Calculated properties

transition-state theory on ωB97M-V//r²SCAN+rVV10 gives the reaction [C4H9O3P]H* + Ru(EtCp)(dmpd) → [C4H9O3P]Ru(EtCp)* + Hdmpd (Ru(EtCp)(dmpd) = (2,4-dimethylpentadienyl)(ethylcyclopentadienyl)ruthenium) at a full inhibitor layer of butylphosphonic acid (bound by BuPO3H2 + OH* → PC4H10O3* + H2O; 0.7 per nm²) on methyl-terminated amorphous SiO2 with residual OH (2.8 Si-CH3 and 1.4 OH per nm²), a model of SiOCH (at a gas pressure of 10 Pa, in a 1.45 nm² simulation cell) (remark: not checked against measurements; one patch of a glass that a learned potential made; the slab may have a lower form; with estimated vibrations) a Arrhenius activation energy of desorption of the gaseous product (250 °C) of 0.83 eV and a log10 of the rate constant of desorption of the gaseous product in s⁻¹ (250 °C) of 11.7.